Relaxed structures from a DFT study of interstitial O near the interface of amorphous Al2O3 on bixbyite In2O3(001)

They can include metastable forms and reference structures, such as a clean host or a free molecule. Learned potentials proposed many of the starting structures, and made any amorphous part.

A periodic cell (Al44In48O139, charge -2), relaxed in HSE06:
231
Lattice="10.1571 0 0 0 10.1571 0 0 0 26.5713" pbc="T T T"
O 4.366 1.973 0.087
O 6.587 4.082 0.22
O 2 4.569 0.246
O 3.927 9.001 0.242
O 1.237 1.296 0.343
In 7.346 7.92 0.916
In 0.086 5.016 0.976
In 2.529 7.717 1.044
In 5.146 0.409 1.123
In 2.695 2.712 1.114
In 7.876 2.756 1.215
In 5.328 5.341 1.316
In 0.104 10.006 1.269
O 1.09 6.431 2.188
O 6.204 9.127 2.233
O 9.169 1.352 2.27
O 4.146 3.991 2.29
O 3.924 6.72 2.39
O 8.765 4.224 2.539
O 6.74 6.416 2.49
O 8.968 8.752 2.546
O 1.626 9.134 2.458
O 3.607 1.221 2.574
O 6.426 1.704 2.604
O 1.378 3.595 2.675
In 2.588 5.192 3.305
In 7.702 0.162 3.387
In 4.861 2.606 3.715
In 9.957 2.75 3.71
In 5.444 7.743 3.655
In 0.357 7.771 3.656
In 2.599 0.144 4.012
In 7.73 5.271 4.025
O 6.38 3.683 4.816
O 3.948 8.712 4.789
O 8.674 1.288 4.949
O 1.285 1.711 4.875
O 3.595 4.129 4.945
O 1.658 6.35 4.893
O 9.036 6.824 4.852
O 6.713 9.199 4.924
O 6.264 6.441 5.246
O 1.188 9.117 5.24
O 4.042 1.337 5.317
O 9.142 4.062 5.302
In 0.087 0.516 6.228
In 2.639 2.714 6.227
In 7.716 2.718 6.223
In 5.16 4.891 6.208
In 0.106 5.6 6.224
In 2.613 7.769 6.198
In 7.685 7.793 6.221
In 5.167 9.971 6.219
O 6.281 1.376 7.209
O 1.222 4.067 7.232
O 4.053 6.442 7.21
O 9.125 9.139 7.198
O 1.664 1.303 7.607
O 6.743 4.145 7.571
O 8.684 6.391 7.583
O 3.585 9.203 7.56
O 9.061 1.755 7.686
O 3.974 3.679 7.702
O 1.29 6.827 7.665
O 6.36 8.769 7.664
In 7.704 0.194 8.399
In 2.643 5.263 8.428
In 4.809 7.806 8.744
In 0.454 2.731 8.763
In 5.534 2.732 8.77
In 9.906 7.815 8.751
In 2.64 0.191 9.1
In 7.725 5.273 9.091
O 3.981 1.762 9.942
O 9.088 3.715 9.886
O 6.37 6.849 9.851
O 1.286 8.789 9.879
O 8.682 9.249 9.939
O 6.758 1.321 9.951
O 1.674 4.171 9.999
O 3.59 6.412 9.979
O 6.335 4.099 10.318
O 9.159 6.476 10.347
O 4.051 9.184 10.318
O 1.222 1.408 10.365
In 5.163 0.566 11.309
In 2.649 2.733 11.338
In 7.759 2.753 11.269
In 0.118 4.937 11.306
In 5.217 5.647 11.284
In 7.686 7.831 11.267
In 2.649 7.858 11.297
In 0.087 10.037 11.28
O 4.105 4.087 12.181
O 6.253 9.18 12.221
O 9.152 1.42 12.368
O 1.208 6.476 12.396
O 6.397 1.852 12.617
O 8.734 4.168 12.647
O 6.772 6.413 12.617
O 9.053 8.818 12.618
O 1.668 9.252 12.604
O 3.999 6.911 12.693
O 3.592 1.366 12.839
O 1.346 3.718 12.755
In 7.649 0.178 13.404
In 2.72 5.317 13.424
In 4.909 2.779 13.826
In 0.356 7.839 13.783
In 9.972 2.796 13.901
In 5.484 7.787 13.929
In 7.864 5.361 14.157
In 2.508 0.145 14.259
O 3.859 4.284 14.827
O 6.966 8.994 14.848
O 8.918 7.018 14.879
O 4.14 9.126 14.956
O 1.051 1.572 15.09
O 6.726 3.615 15.063
O 8.653 1.172 15.173
O 5.784 1.31 15.171
O 9.356 4.212 15.347
O 6.093 6.174 15.26
O 2.228 6.33 15.313
O 0.989 9.137 15.265
Al 7.239 2.047 15.773
Al 7.988 8.123 15.917
Al 4.751 0.217 16.048
Al 10.105 0.266 16.05
Al 6.031 4.751 16.25
O 3.316 1.214 16.252
Al 3.141 4.933 16.322
O 1.64 3.943 16.455
Al 1.905 2.15 16.739
Al 0.061 4.769 16.757
Al 1.807 7.158 16.824
O 9.129 9.096 16.878
O 4.667 4.088 17.167
O 0.195 6.486 17.239
O 7.043 7.646 17.319
O 7.488 4.896 17.361
O 0.611 1.127 17.515
O 7.329 2.112 17.53
O 5.643 10.005 17.494
O 3.085 6.16 17.668
O 1.473 8.54 17.9
Al 9.851 8.147 18.272
Al 8.012 3.503 18.425
O 9.785 3.964 18.363
Al 7.455 6.327 18.372
O 2.443 2.834 18.502
Al 5.876 8.451 18.454
Al 4.165 3.263 18.644
Al 6.526 0.885 18.7
O 4.185 8.244 18.886
O 5.926 6.501 19.182
Al 0.741 0.721 19.25
Al 2.574 8.75 19.264
O 5.001 1.829 19.359
Al 3.852 6.461 19.377
O 8.789 6.981 19.356
Al 1.105 3.573 19.459
O 6.861 9.442 19.53
O 9.763 9.513 19.546
O 2.419 0.269 19.71
O 6.872 3.933 19.666
O 4.197 4.614 19.78
O 7.731 1.47 19.996
O 2.179 7.213 20.012
O 0.273 2.175 20.16
O 1.826 4.665 20.626
Al 5.874 5.348 20.647
Al 8.286 9.869 20.628
Al 3.928 0.95 20.803
Al 6.503 2.598 20.88
O 4.485 6.536 21.204
Al 8.536 6.819 21.175
Al 1.541 6.271 21.349
O 3.069 2.336 21.543
Al 3.615 4.081 21.54
Al 9.334 2.266 21.62
O 7.299 5.723 21.602
O 5.576 1.241 21.678
O 7.955 8.408 21.719
O 5.449 3.943 21.773
O 3.67 9.545 21.776
O 10.001 6.111 21.861
O 9.317 0.533 21.97
O 7.803 2.979 22.045
Al 3.98 7.802 22.375
O 0.236 3.341 22.558
O 2.346 7.13 22.627
Al 1.881 2.744 23.037
Al 6.916 4.189 23.102
O 2.863 4.289 23.113
O 1.591 0.907 23.197
Al 9.95 4.936 23.315
Al 7.083 8.424 23.317
Al 3.077 0.03 23.36
Al 5.935 1.205 23.398
Al 0.004 0.093 23.5
O 5.341 8.091 23.544
O 7.22 0.011 23.733
O 6.148 5.498 24.019
O 0.247 8.582 23.959
O 6.185 2.776 24.109
O 8.412 4.728 24.075
O 4.527 0.546 24.206
O 3.018 8.783 24.323
O 0.897 5.72 24.407
Al 1.819 7.407 24.402
O 8.05 7.47 24.411
O 9.437 1.04 24.826
O 1.596 2.999 24.781
Al 2.436 4.66 25.052
Al 4.837 5.826 25.053
O 3.221 6.414 25.087
Al 7.526 5.891 25.185
Al 4.664 9.06 25.169
Al 9.565 7.832 25.435
Al 7.739 0.229 25.482
O 4.278 4.247 25.553
Al 0.326 2.212 25.711
Al 5.566 2.947 25.798
O 6.306 9.267 25.958
O 1.071 7.76 26.136
O 5.958 6.576 26.263
O 6.964 1.532 26.354
O 8.838 9.221 26.408
O 8.756 6.437 26.514
O 9.483 3.356 26.55

A periodic cell (Al44In48O139, charge -2), relaxed in HSE06:
231
Lattice="10.1571 0 0 0 10.1571 0 0 0 26.5713" pbc="T T T"
O 9.513 3.201 0.011
O 6.329 3.871 0.283
O 1.871 4.486 0.262
O 3.805 9.499 0.399
In 2.626 7.767 0.93
In 0.007 4.959 1.044
In 0.158 9.818 1.037
In 7.82 2.641 1.124
In 7.541 7.748 1.096
In 2.651 2.78 1.216
In 5.246 0.567 1.25
In 5.323 5.396 1.3
O 9.275 1.214 2.116
O 6.262 9.077 2.146
O 1.126 6.405 2.153
O 4.119 4.036 2.267
O 3.953 6.782 2.353
O 1.654 9.163 2.432
O 8.699 4.114 2.49
O 9.012 8.641 2.469
O 3.614 1.341 2.564
O 6.764 6.336 2.551
O 6.452 1.698 2.666
O 1.339 3.602 2.7
In 7.785 0.094 3.32
In 2.593 5.233 3.306
In 0.431 7.757 3.632
In 9.937 2.657 3.67
In 5.478 7.748 3.659
In 4.866 2.672 3.761
In 2.619 0.145 3.983
In 7.762 5.217 4.059
O 1.309 1.691 4.849
O 6.402 3.673 4.833
O 9.075 6.801 4.817
O 3.974 8.722 4.766
O 8.707 1.259 4.874
O 3.618 4.135 4.931
O 1.692 6.353 4.885
O 6.755 9.177 4.869
O 1.216 9.101 5.219
O 4.061 1.327 5.29
O 9.171 4.026 5.267
O 6.287 6.431 5.252
In 0.122 0.491 6.222
In 2.654 2.7 6.228
In 7.745 2.687 6.223
In 5.187 4.891 6.24
In 0.129 5.581 6.219
In 2.64 7.772 6.21
In 7.721 7.772 6.212
In 5.198 9.96 6.205
O 6.313 1.355 7.186
O 1.242 4.048 7.21
O 4.068 6.436 7.204
O 9.151 9.117 7.179
O 3.616 9.197 7.547
O 1.69 1.28 7.591
O 9.092 1.725 7.643
O 6.774 4.12 7.562
O 8.708 6.362 7.561
O 1.309 6.812 7.648
O 6.382 8.752 7.63
O 4.001 3.663 7.685
In 7.73 0.165 8.404
In 2.66 5.246 8.436
In 0.479 2.702 8.765
In 5.556 2.707 8.781
In 4.839 7.792 8.754
In 9.929 7.788 8.762
In 2.663 0.166 9.109
In 7.752 5.245 9.096
O 6.398 6.828 9.839
O 6.777 1.291 9.939
O 4.005 1.729 9.929
O 9.103 3.669 9.868
O 1.314 8.761 9.88
O 8.708 9.215 9.93
O 1.694 4.133 9.976
O 3.615 6.393 9.966
O 6.36 4.071 10.304
O 9.179 6.438 10.329
O 4.079 9.157 10.313
O 1.244 1.371 10.353
In 5.185 0.535 11.335
In 2.677 2.692 11.347
In 7.775 2.716 11.288
In 0.132 4.891 11.306
In 5.241 5.616 11.291
In 2.676 7.831 11.313
In 7.709 7.801 11.284
In 0.114 10.005 11.307
O 4.126 4.051 12.153
O 6.283 9.147 12.238
O 9.163 1.375 12.368
O 1.225 6.441 12.368
O 6.413 1.815 12.631
O 8.748 4.131 12.628
O 6.796 6.375 12.605
O 9.086 8.777 12.622
O 1.693 9.212 12.628
O 1.344 3.666 12.722
O 4.033 6.881 12.688
O 3.627 1.306 12.826
In 2.733 5.275 13.392
In 7.664 0.126 13.454
In 0.377 7.777 13.804
In 4.92 2.713 13.879
In 10 2.74 13.914
In 5.516 7.736 13.974
In 7.879 5.319 14.154
In 2.578 0.069 14.295
O 3.754 4.162 14.783
O 8.922 6.983 14.874
O 7.008 8.928 14.897
O 1.082 1.463 15.049
O 4.194 9.059 15.009
O 6.718 3.581 15.051
O 8.688 1.127 15.179
O 5.832 1.22 15.198
O 9.342 4.16 15.323
O 6.123 6.124 15.263
O 2.262 6.305 15.261
O 1.078 9.001 15.332
Al 7.271 2.027 15.761
Al 8.013 8.055 16.003
Al 4.811 0.135 16.138
Al 0 0.18 16.067
O 3.362 1.166 16.213
Al 6.119 4.733 16.303
Al 3.097 4.884 16.286
O 1.591 3.883 16.398
Al 1.943 2.11 16.7
Al 1.778 7.175 16.744
Al 0.018 4.728 16.762
O 9.194 9.04 16.915
O 4.674 4.09 17.078
O 0.176 6.467 17.179
O 7.536 4.852 17.414
O 7.098 7.593 17.425
O 0.667 1.085 17.484
O 7.284 2.128 17.492
O 2.908 6.053 17.664
O 5.608 9.94 17.658
O 1.554 8.476 17.945
Al 9.952 8.08 18.334
O 2.505 2.81 18.419
O 9.796 3.922 18.364
Al 7.584 6.269 18.476
Al 4.22 3.253 18.561
Al 8.017 3.391 18.583
Al 6.598 0.921 18.704
Al 5.946 8.361 18.751
O 4.191 7.999 18.973
Al 0.848 0.715 19.217
Al 2.652 8.725 19.342
O 5.101 1.91 19.371
Al 1.164 3.591 19.373
Al 3.403 6.236 19.429
O 8.965 6.906 19.433
O 6.256 6.686 19.488
O 7.099 9.58 19.537
O 2.548 0.303 19.627
O 4.333 4.605 19.64
O 9.908 9.495 19.57
O 7.859 1.89 19.846
O 6.934 4.148 19.755
O 0.396 2.165 20.132
O 2.078 7.325 20.223
O 1.968 4.861 20.286
Al 5.938 5.458 20.714
Al 8.467 9.604 20.682
Al 3.93 1.038 20.811
Al 6.446 2.72 20.889
O 4.187 6.231 21.255
Al 8.693 6.706 21.272
Al 9.191 2.299 21.398
Al 3.66 4.299 21.411
O 3.077 2.516 21.498
O 5.543 1.323 21.682
Al 1.794 6.241 21.668
O 5.814 8.395 21.662
O 5.433 4.022 21.826
O 7.346 5.724 21.838
O 8.348 8.308 21.839
O 3.553 9.647 21.76
O 9.153 0.588 21.911
O 0.021 6.066 21.982
O 7.729 2.966 22.104
Al 4.263 7.838 22.235
O 0.112 3.388 22.376
O 2.476 4.683 22.743
Al 1.772 2.879 22.777
O 2.503 7.439 22.849
O 1.421 1.029 23.02
Al 6.96 4.223 23.127
Al 6.795 8.26 23.101
Al 2.852 0.023 23.227
Al 10.073 0.12 23.359
Al 5.707 1.166 23.424
Al 10.041 4.922 23.37
O 5.091 7.653 23.851
O 6.867 10.021 23.92
O 0.14 8.637 23.957
O 4.073 0.947 24.114
O 8.494 4.705 24.148
O 6.158 2.685 24.19
O 6.132 5.281 24.307
O 7.903 7.451 24.367
Al 1.786 7.721 24.492
O 1.473 3.251 24.558
O 0.846 5.954 24.553
O 2.485 9.369 24.703
O 9.396 1.064 24.762
Al 4.806 6.331 24.975
Al 2.274 4.911 25.16
Al 7.545 5.893 25.159
Al 7.834 0.314 25.331
O 4.047 4.572 25.334
Al 9.428 7.825 25.327
Al 0.38 2.259 25.545
Al 5.236 3.269 25.565
O 3.058 6.779 25.559
Al 3.21 0.483 25.75
O 8.562 9.146 26.299
O 4.166 1.998 26.441
O 6.024 6.687 26.379
O 0.815 8.128 26.372
O 1.535 1.21 26.51
O 8.776 6.363 26.503
O 6.911 1.096 26.558

A periodic cell (Al44In48O138), relaxed in r2SCAN:
230
Lattice="10.1571 0 0 0 10.1571 0 0 0 26.5713" pbc="T T T"
O 6.607 4.192 0.009
O 1.939 4.491 0.146
O 4.098 9.205 0.217
O 1.281 1.26 0.315
In 0.097 4.936 1.041
In 2.593 7.746 0.969
In 5.187 0.608 1.111
In 2.68 2.72 1.145
In 7.817 2.742 1.139
In 7.59 7.772 1.179
In 0.149 9.938 1.215
In 5.309 5.437 1.27
O 1.159 6.43 2.132
O 6.274 9.15 2.116
O 9.175 1.308 2.186
O 4.16 4.051 2.239
O 3.961 6.796 2.338
O 1.704 9.134 2.411
O 3.625 1.286 2.524
O 8.713 4.18 2.488
O 6.751 6.362 2.53
O 9.043 8.697 2.519
O 6.42 1.786 2.575
O 1.341 3.639 2.628
In 7.714 0.187 3.34
In 2.617 5.224 3.304
In 5.472 7.793 3.647
In 4.863 2.674 3.734
In 9.944 2.713 3.683
In 0.448 7.749 3.662
In 2.633 0.16 3.991
In 7.75 5.237 4.065
O 1.309 1.718 4.828
O 6.399 3.683 4.827
O 9.069 6.819 4.814
O 3.965 8.731 4.766
O 8.689 1.287 4.903
O 3.613 4.138 4.912
O 1.697 6.354 4.881
O 6.736 9.208 4.861
O 6.279 6.457 5.233
O 1.216 9.121 5.208
O 4.061 1.344 5.277
O 9.173 4.048 5.273
In 0.112 0.512 6.216
In 2.653 2.713 6.226
In 7.74 2.71 6.236
In 5.185 4.907 6.228
In 0.126 5.596 6.23
In 2.641 7.783 6.213
In 7.717 7.794 6.206
In 5.19 9.981 6.214
O 6.299 1.375 7.194
O 1.24 4.062 7.219
O 4.072 6.449 7.202
O 9.152 9.132 7.179
O 1.687 1.29 7.585
O 6.77 4.146 7.565
O 8.704 6.381 7.561
O 6.384 8.765 7.631
O 3.611 9.213 7.55
O 9.086 1.745 7.661
O 3.996 3.674 7.68
O 1.313 6.83 7.655
In 7.728 0.181 8.403
In 2.663 5.256 8.437
In 0.478 2.715 8.767
In 5.551 2.726 8.778
In 4.841 7.805 8.751
In 9.928 7.806 8.759
In 2.66 0.184 9.105
In 7.75 5.267 9.094
O 6.401 6.849 9.846
O 6.78 1.304 9.947
O 3.999 1.754 9.938
O 9.107 3.693 9.878
O 1.312 8.775 9.893
O 8.705 9.236 9.943
O 1.701 4.146 9.998
O 3.619 6.396 9.975
O 6.355 4.087 10.317
O 9.183 6.458 10.341
O 4.074 9.172 10.32
O 1.24 1.386 10.365
In 5.187 0.553 11.319
In 7.784 2.737 11.276
In 0.137 4.908 11.309
In 5.243 5.635 11.288
In 2.671 7.84 11.3
In 7.719 7.813 11.283
In 0.108 10.015 11.303
In 2.668 2.705 11.351
O 4.13 4.064 12.187
O 6.275 9.158 12.234
O 9.18 1.398 12.38
O 1.236 6.451 12.352
O 6.421 1.841 12.624
O 6.802 6.388 12.622
O 8.763 4.141 12.658
O 4.022 6.905 12.696
O 9.089 8.789 12.653
O 1.678 9.218 12.664
O 1.372 3.678 12.782
O 3.621 1.34 12.857
In 7.67 0.165 13.42
In 2.74 5.298 13.406
In 4.935 2.784 13.835
In 0.406 7.769 13.802
In 9.995 2.755 13.929
In 5.513 7.776 13.93
In 7.892 5.339 14.167
In 2.558 0.1 14.277
O 3.928 4.354 14.851
O 8.943 7.003 14.899
O 6.977 8.997 14.874
O 4.162 9.092 15.011
O 1.079 1.454 15.105
O 6.739 3.609 15.067
O 8.692 1.151 15.197
O 5.815 1.302 15.176
O 6.14 6.202 15.28
O 2.123 6.307 15.253
O 9.375 4.184 15.377
O 1.121 8.939 15.442
Al 7.274 2.042 15.779
Al 7.997 8.104 15.925
Al 4.783 0.216 16.06
Al 10.146 0.207 16.096
Al 5.997 4.753 16.224
O 3.357 1.223 16.303
Al 3.108 4.993 16.31
O 1.66 3.924 16.463
Al 1.728 7.361 16.661
Al 1.922 2.131 16.766
Al 0.097 4.801 16.759
O 9.133 9.083 16.908
O 4.652 4.111 17.185
O 0.19 6.528 17.25
O 7.056 7.658 17.344
O 7.469 4.89 17.358
O 0.616 1.114 17.544
O 7.353 2.107 17.547
O 5.669 10.016 17.511
O 3.067 6.27 17.593
O 1.434 8.565 17.995
Al 9.837 8.117 18.32
Al 8.018 3.524 18.412
O 9.794 3.979 18.377
Al 7.45 6.318 18.363
Al 5.879 8.462 18.447
O 2.438 2.811 18.534
Al 4.157 3.245 18.622
Al 6.564 0.884 18.701
O 4.202 8.254 18.917
O 5.917 6.466 19.176
Al 0.733 0.68 19.271
Al 3.869 6.445 19.295
Al 2.584 8.738 19.291
O 5.025 1.831 19.393
O 8.758 6.954 19.41
Al 1.084 3.554 19.463
O 6.836 9.434 19.565
O 9.729 9.49 19.619
O 2.433 0.267 19.737
O 6.894 3.917 19.697
O 4.182 4.597 19.764
O 7.731 1.458 20.04
O 2.238 7.209 20.093
O 0.273 2.143 20.197
Al 5.888 5.298 20.616
Al 3.967 0.937 20.738
O 1.813 4.641 20.651
Al 8.224 9.842 20.665
Al 6.486 2.563 20.911
O 4.52 6.479 21.199
Al 8.505 6.804 21.219
Al 1.555 6.25 21.394
Al 3.617 4.083 21.515
Al 9.27 2.246 21.603
O 3.113 2.304 21.565
O 5.586 1.184 21.738
O 7.279 5.682 21.669
O 3.696 9.498 21.733
O 5.431 3.923 21.78
O 7.837 8.37 21.793
O 10.004 6.149 21.921
O 9.159 0.512 22.033
O 7.762 2.96 22.097
Al 3.964 7.764 22.228
O 0.168 3.374 22.537
O 2.389 7.111 22.717
O 1.458 0.932 22.934
Al 1.809 2.744 22.899
Al 6.915 4.24 23.072
O 2.803 4.3 23.075
Al 2.98 0.141 23.177
Al 9.934 4.954 23.34
Al 0 0.017 23.417
Al 6.987 8.311 23.391
Al 5.847 1.151 23.485
O 5.149 7.963 23.673
O 0.053 8.487 23.905
O 7.042 10.02 23.993
O 6.112 2.755 24.133
O 8.413 4.707 24.118
O 6.116 5.452 24.101
O 4.403 0.448 24.184
O 2.506 9.106 24.291
O 0.975 5.725 24.436
Al 1.683 7.515 24.412
O 7.925 7.364 24.495
O 1.621 2.887 24.683
O 9.513 1.007 24.788
Al 2.348 4.532 24.97
Al 4.855 6.246 24.973
Al 4.064 8.954 25.08
Al 7.479 5.732 25.335
Al 7.987 0.343 25.43
O 4.132 4.65 25.427
O 3.368 7.126 25.371
Al 9.441 7.776 25.442
Al 5.332 3.317 25.61
Al 0.38 2.191 25.705
O 0.951 7.898 26.173
O 6.027 6.743 26.306
O 8.671 9.151 26.375
O 6.973 1.201 26.497
O 9.456 3.294 26.494
O 4.385 2.213 26.568
O 8.798 6.349 26.567
